Relaxed structures from a DFT study of these cases:
- solid Yb(hmds)2(tmeda); molecular crystal
- gaseous Yb(hmds)2(tmeda)

They can include metastable forms, forms that only their symmetry keeps from distorting, and reference structures, such as a clean host or a free molecule. Many lattices were held, and may come from another functional.

The crystal (YbSi4C18H52N4), relaxed in rev-vdW-DF2 with the lattice free:
{"group": "C2/c", "cell": {"a": 8.568, "b": 17.157, "c": 20.04, "beta": 102.03}, "sites": [["C", "8f", 0.0096, 0.062, 0.6318], ["C", "8f", 0.0536, 0.2877, 0.1278], ["C", "8f", 0.0824, 0.1259, 0.7416], ["C", "8f", 0.1009, 0.4501, 0.6328], ["C", "8f", 0.1225, 0.2875, 0.5778], ["C", "8f", 0.1505, 0.1479, 0.0535], ["C", "8f", 0.2202, 0.441, 0.3055], ["C", "8f", 0.2399, 0.426, 0.5085], ["C", "8f", 0.2491, 0.3396, 0.7923], ["H", "8f", 0.0075, 0.2954, 0.5416], ["H", "8f", 0.0147, 0.4549, 0.9036], ["H", "8f", 0.0271, 0.1183, 0.6072], ["H", "8f", 0.0371, 0.3113, 0.1771], ["H", "8f", 0.0391, 0.0137, 0.6007], ["H", "8f", 0.0499, 0.3056, 0.4117], ["H", "8f", 0.0602, 0.1601, 0.0069], ["H", "8f", 0.0762, 0.4277, 0.6811], ["H", "8f", 0.097, 0.1806, 0.7137], ["H", "8f", 0.0974, 0.2631, 0.6255], ["H", "8f", 0.1172, 0.4347, 0.4788], ["H", "8f", 0.1173, 0.0564, 0.8664], ["H", "8f", 0.1416, 0.3087, 0.8005], ["H", "8f", 0.1419, 0.4468, 0.2547], ["H", "8f", 0.1481, 0.49, 0.1416], ["H", "8f", 0.1602, 0.3155, 0.1151], ["H", "8f", 0.1757, 0.1269, 0.7886], ["H", "8f", 0.1791, 0.0852, 0.0537], ["H", "8f", 0.1914, 0.3857, 0.3289], ["H", "8f", 0.1918, 0.2437, 0.556], ["H", "8f", 0.1966, 0.4892, 0.338], ["H", "8f", 0.1976, 0.1122, 0.5217], ["H", "8f", 0.1995, 0.0169, 0.4868], ["H", "8f", 0.2136, 0.4016, 0.7859], ["H", "8f", 0.2252, 0.1813, 0.2565], ["H", "8f", 0.2406, 0.3196, 0.9504], ["N", "8f", 0.0817, 0.1269, 0.3518], ["N", "8f", 0.1115, 0.0575, 0.7009], ["Si", "8f", 0.0778, 0.1778, 0.1327], ["Si", "8f", 0.2359, 0.3827, 0.5951], ["Yb", "4e", 0, 0.063, 0.25]]}

A free molecule (18 C, 52 H, 4 N, 4 Si and 1 Yb atoms), relaxed in rev-vdW-DF2:
79
pbc="F F F"
H 2.738 -2.611 -2.906
H 2.901 -0.888 -2.426
H 1.395 -1.467 -3.196
H 0.172 -3.369 -0.374
H 1.156 -4.045 -1.716
H -0.138 -2.819 -2.02
H 1.981 -2.129 3.782
H 0.371 -2.398 3.033
H 0.832 -0.77 3.609
H 2.408 0.54 2.441
H 3.641 -0.772 2.606
H 3.241 -0.059 1.007
H 3.169 -3.388 -0.599
H 3.512 -1.668 -0.336
H 3.155 -2.963 1.772
H 1.505 -3.371 1.267
H -2.254 -4.143 -1.362
H -3.717 -3.357 -1.99
H -3.807 -4.355 -0.521
H -4.409 -0.506 1.141
H -5.104 -2.147 1.085
H -5.119 -1.121 -0.367
H -1.068 -3.24 1.426
H -2.695 -3.534 2.059
H -1.915 -1.966 2.353
H 3.017 4.059 1.86
H 4.267 3.893 0.606
H 3.873 2.517 1.663
H 0.798 4.133 -1.812
H 2.416 4.847 -1.584
H 1.144 5.114 -0.371
H 3.467 0.831 -0.981
H 3.905 2.318 -1.834
H 2.401 1.478 -2.263
H -0.298 1.69 -1.672
H -0.689 1.578 -3.392
H 0.341 0.348 -2.67
H -1.647 -1.806 -3.867
H -2.505 -0.415 -4.578
H -3.395 -1.618 -3.617
H -4.504 0.693 -1.872
H -3.585 1.863 -2.846
H -3.4 1.832 -1.073
H 1.005 4.018 3.174
H 1.107 2.348 3.767
H -0.37 3.304 4.044
H -1.959 0.577 1.253
H -2.154 1.277 2.865
H -0.834 0.148 2.578
H -0.926 4.761 0.864
H -2.273 4.02 1.758
H -1.924 3.516 0.084
N -1.798 -0.959 -0.722
N 0.85 1.912 0.546
C 2.201 -1.731 -2.497
C 0.656 -3.132 -1.33
C 1.201 -1.686 3.129
C 2.823 -0.363 1.976
C 2.719 -2.429 -0.261
C 2.283 -2.595 1.189
C -3.182 -3.626 -1.065
C -4.521 -1.405 0.514
C -2.049 -2.764 1.605
C 3.439 3.368 1.113
C 1.571 4.369 -1.061
C 3.052 1.756 -1.418
C -0.549 0.976 -2.479
C -2.444 -1.064 -3.688
C -3.53 1.199 -1.966
C 0.428 3.089 3.314
C -1.399 0.98 2.118
C -1.462 3.815 1.04
N 1.627 -2.031 -1.173
N 1.749 -1.36 1.799
Si -2.835 -2.1 0.006
Si 2.126 2.813 -0.138
Si -2.117 -0.046 -2.125
Si -0.296 2.47 1.677
Yb 0.232 -0.233 0.043

A free molecule (18 C, 52 H, 4 N, 4 Si and 1 Yb atoms), relaxed in rev-vdW-DF2:
79
pbc="F F F"
H 3.697 2.927 -0.652
H 2.09 3.252 0.082
H 2.204 2.621 -1.587
H 3.239 -0.73 -0.713
H 4.361 0.615 -1.111
H 2.809 0.384 -2.008
H 2.273 -2.049 3.673
H 2.05 -2.647 1.993
H 0.628 -2.242 2.998
H 0.064 0.003 3.468
H 1.692 0.264 4.209
H 1.062 1.349 2.923
H 4.314 1.373 1.161
H 2.794 1.955 1.867
H 3.66 -0.145 2.914
H 3.535 -0.994 1.362
H -0.752 -3.394 -3.92
H -1.222 -3.781 -2.251
H 0.05 -4.73 -3.063
H 2.49 -2.743 -0.289
H 2.088 -4.321 -0.983
H 0.898 -3.49 0.039
H 2.004 -2.133 -4.541
H 2.748 -3.52 -3.716
H 3.189 -1.861 -3.247
H -2.877 1.916 4.112
H -2.187 3.553 4.04
H -1.124 2.145 4.261
H -3.507 4.21 1.408
H -4.326 2.632 1.461
H -3.405 3.101 0.015
H 0.543 3.175 1.794
H -0.596 4.53 1.782
H -0.318 3.612 0.288
H -1.515 1.506 -1.11
H -1.313 2.439 -2.6
H 0.08 2.181 -1.557
H 1.589 1.091 -4.115
H 0.097 1.486 -5.004
H 0.812 -0.137 -5.135
H -1.945 -1.316 -4.366
H -2.613 0.324 -4.201
H -2.748 -0.838 -2.855
H -3.807 -0.241 3.579
H -2.289 -1.126 3.832
H -3.707 -1.964 3.153
H -0.722 -2.277 1.314
H -1.344 -1.951 -0.334
H -2.256 -2.963 0.791
H -4.718 -1.374 0.328
H -3.903 -0.172 -0.706
H -4.833 0.361 0.71
N 0.342 -0.964 -1.904
N -1.544 0.783 1.299
C 2.647 2.577 -0.582
C 3.294 0.32 -1.027
C 1.66 -1.956 2.752
C 1.099 0.309 3.271
C 3.228 1.148 1.255
C 3.082 -0.191 1.964
C -0.364 -3.715 -2.94
C 1.668 -3.332 -0.734
C 2.35 -2.503 -3.562
C -2.025 2.505 3.737
C -3.416 3.15 1.117
C -0.423 3.518 1.382
C -0.826 1.688 -1.956
C 0.612 0.692 -4.437
C -2.086 -0.481 -3.661
C -3.148 -1.013 3.15
C -1.633 -2.055 0.729
C -4.156 -0.424 0.337
N 2.583 1.195 -0.073
N 1.682 -0.573 2.241
Si 0.944 -2.512 -2.289
Si -1.859 2.365 1.853
Si -0.435 0.12 -2.965
Si -2.596 -0.553 1.397
Yb 0.29 0.036 0.153
